First-principles data

Within CCSD(T)//ωB97X-D3(BJ), gaseous GeCl2Br2 (name: dibromodichlorogermane) (remark: not checked against measurements) is found to have an adiabatic IP of 10.59 eV, an EA_v of 0.92 eV, an adiabatic electron affinity Eea of 2.05 eV and a vertical electron detachment energy of the anion of 3.40 eV.
gaseous Mo(acac)2 (name: bis(acetylacetonato)molybdenum) was studied in r2SCAN-D4//ωB97X-D3(BJ) (remark: not checked against measurements), where its adiabatic IP equals 5.79 eV and its EA_v equals 0.69 eV.
Within ωB97M-V//ωB97X-D3(BJ), gaseous AlMe2(NEtMe) (name: (ethylmethylamido)dimethylaluminium) (remark: not checked against measurements) is found to have an adiabatic IP of 7.59 eV.
Within ωB97M-V//ωB97X-D3(BJ), gaseous AsF2Cl (name: chlorodifluoroarsine) (remark: not checked against measurements) is found to have an adiabatic IP of 11.46 eV, an adiabatic electron affinity Eea of 1.24 eV and a vertical electron detachment energy of the anion of 3.51 eV.